Calculated properties

Q: What does HSE give for Nb substituting for Co (6-fold site) in Hf4Co7Ge6 (Im-3m) (1 in 14)?
A: The energy of substitution is -0.34 eV.